| compound | functional | calculated bandgap [eV] | measured |
|---|---|---|---|
| anatase titanium dioxide | r2SCANh | 3.40 | band gap 3.2 eV (anatase, bulk value) |